Computed values

Compound & Space group & Method & Remark & Heat of formation [eV atom⁻¹] \\
\hline
Fe$_{3}$Pt$_{8}$ & C2/m, No. 12 & DFT (PBEsol) & - & -0.16 \\
Zr2PtNi3In2 & P-4m2 & WC & - & -0.53 \\
MnRuRhGe & F$\bar{4}$3m, No. 216 & rMS-RPBEl & doubtful: it includes the strain energy of another functional's geometry & -0.46 \\
Ba$_{3}$SrRh$_{2}$O$_{9}$ & P$\bar{3}$m1, No. 164 & r2SCAN meta-GGA & doubtful & -2.05 \\
K$_{2}$I$_{3}$Br & C2/m, No. 12 & r2SCAN meta-GGA & - & -1.25 \\
MgScZr & I4mm, No. 107 & MS0 & - & -0.05 \\
Zn$_{3}$Ge & P6$_{3}$/mmc, No. 194 & DFT (PBEsol) & - & 0.15 \\
Ba2CuP2 & Cmc21 & WC & doubtful: it includes the strain energy of another functional's geometry & -0.83 \\